Computed values

hybrid DFT (HSE06) gives substitutional scandium on the titanium site (Sc(Ti)) (site 1 of 3) in Ti₃Ta₄NbC₄ (P3m1, trigonal) (doped with 8.33% scandium) a density of states within about 0.4 eV of the Fermi level of 0.448 states/eV per atom. WC predicts that Cr (Im-3m) has a density of states within about 0.4 eV of the Fermi level of 0.769 states/eV per atom. hybrid DFT (HSE06) gives Pb substituting for Rh in Rh (Fm-3m) (1 in 27) a density of states within about 0.4 eV of the Fermi level of 0.973 states/eV per atom. rMS-RPBEl gives substitutional antimony on the silicon site (Sb(Si)) (site 2 of 2) in Pd₂Si (P31m, trigonal) (on 1 of 9 sublattice sites) a density of states within about 0.4 eV of the Fermi level of 0.182 states/eV per atom.